Simulation summary

Formula, Symmetry, System, lab value, Method, Remark, Result
Au9Ge2O8(NO3), P1, -, -, r²SCAN, -, energy of formation -0.33 eV/atom
titanium vanadium germanide (Ti₃V₂Ge₃), P6₃/mcm, without spin polarization, -, r2SCAN+rVV10, -, calculated band gap 0.00 eV
aluminum bismuth phosphide (Al₂₇BiP₂₆), F4̄3m, -, -, B3LYP, -, net moment 0.00 μB/atom
Sb2SiTe4, R3m, -, -, HSE, -, calculated band gap 0.33 eV
copper antimonide (CuSb), P6₃/mmc, -, -, r²SCAN, -, mean energy of a set of vacancies 0.55 eV
KBiS2, R-3m, -, -, r2SCAN+rVV10, -, density 4.84 g/cm³; energy above competing phases -74 meV/atom; cohesive energy 3.36 eV/atom
hafnium rhodium boride (HfRh₃B), Pm3̄m, (310) face, -, GGA-PBEsol, -, work function 4.58 eV
cobalt gold oxide (CoAu₂O₅), P1̄, -, -, r²SCAN, -, volume 14.2 Å³/atom
Ca-La-Pt compound Ca₃La₃Pt₄, Amm2, -, -, r2SCAN+rVV10, -, elongation of the equilibrium shape 1.04; flatness of the equilibrium shape 1.04; share of the equilibrium shape on its main form of face 18 %; mean surface energy of the equilibrium shape 0.996 J/m²; formation energy of a 5 nm particle -0.759 eV per atom; sphericity of the equilibrium shape 0.97
tungsten iron boride (W₂FeB₂), P4/mbm, -, -, r²SCAN, -, largest atomic moment 2.39 μB; magnetisation 0.00 T; size of the spin polarisation at Fermi level 0.00 %; lead of parallel spins over the best other order -64 meV per magnetic atom
TiC₂O₆, P2₁/c, -, -, r²SCAN, -, depth of the self-trapped hole's level 2.13 eV; hole self-trapping energy 0.83 eV; depth of the level of a hole self-trapped on O 2.13 eV
Th-In compound Th₂In, I4/mcm, (101) face, -, r2SCAN+rVV10, -, surface energy 1.36 J/m2
potassium magnesium chloride (K₄MgCl₆), R3̄c, -, -, HSE, -, calculated least direct gap 6.53 eV
Pd6S, P-31c, (11-22) surface, -, r²SCAN, -, adsorption energy of whole H2O in r2SCAN -0.75 eV
strontium zirconium oxide (Sr₃Zr₂O₇), Ccce, -, -, r2SCAN+rVV10, -, elongation of the equilibrium shape 1; flatness of the equilibrium shape 1.191; share of the equilibrium shape on its main form of face 39 %; mean surface energy of the equilibrium shape 1.14 J/m²; formation energy of a 5 nm particle -3.391 eV per atom; sphericity of the equilibrium shape 0.88
aluminum antimonide (AlSb), -, -, -, r2SCAN+rVV10, -, net moment 0.00 μB/atom
Bi₄SbS₇(001) surface, Cm, -, -, RPBE, relaxed again to a c axis 14% longer than its try's, adsorption energy of CO by RPBE -0.05 eV
Co23B6, Fm-3m, (111) surface, -, r²SCAN, -, surface energy 2.40 J/m2
Co-Ir compound CoIr₂, Immm, isolated Bi solute atom, -, r²SCAN, -, heat of solution of Bi 2.15 eV; heat of solution of Bi at saturation 2.24 eV; change of volume by one atom of Bi 9.5 Å³
Ag-Cd-Pb compound Ag₄Cd₈Pb, I4/mmm, -, -, r²SCAN, -, bulk modulus 71 GPa
lanthanum yttrium telluride (La₄YTe₇), Cm, (001) face, -, r²SCAN, "on the first side of (001), O next to La, H to La and Te", barrier to splitting adsorbed H2O in r2SCAN 0.90 eV; energy of H2O's fragments side by side in r2SCAN -0.61 eV; transition-state energy for splitting H2O in r2SCAN -0.139 eV
Nb8Zn, I4/mmm, (110) surface, -, r²SCAN, -, surface energy 2.10 J/m2
K-Mg-Au compound KMg₂Au₃, Cmcm, -, -, r²SCAN, -, volume 24.1 Å³/atom
HfO2, P42/nmc, -, HfO2 (phase not stated): band gap 6.0 eV (gate dielectric), DD-r2SCANH with spin-orbit coupling, -, calculated band gap 7.15 eV